Simulation summary

- WRu2Ni in P4/mmm, +2% uniaxial strain along [001]: WC density of states within about 0.2 eV of the Fermi level 0.631 states/eV per atom, mean Fermi velocity 4.350 10⁵ m/s
- PdSnTe4 in C2/m, on the lattice of PdSnSe4: HSE06+D3(BJ) density of states within about 0.2 eV of the Fermi level 0.390 states/eV per atom
- Lu4SnC2Sb in P-6m2: DFT (r2SCAN) density of states within about 0.2 eV of the Fermi level 0.277 states/eV per atom
- InGaAsSb in R3m: DFT-LDA density of states within about 0.2 eV of the Fermi level 0.114 states/eV per atom
- SrAg3Ga in I4mm: hybrid DFT (HSE06) density of states within about 0.2 eV of the Fermi level 0.420 states/eV per atom
- SrNiRuGe2 in I-4m2, +3% biaxial strain in the (001) plane, other dimensions held: DFT (PBEsol) density of states within about 0.2 eV of the Fermi level 0.516 states/eV per atom, energy relative to the unstrained cell 24.01 meV/atom, mean in-plane stress, positive in tension 6.297 GPa
- SrIrNiZn in R3m: MS2 density of states within about 0.2 eV of the Fermi level 0.553 states/eV per atom, mean Fermi velocity 3.659 10⁵ m/s
- Au3Cd2 in I4/mmm, on the lattice of Au3Ag2: DFT (r2SCAN) density of states within about 0.2 eV of the Fermi level 0.272 states/eV per atom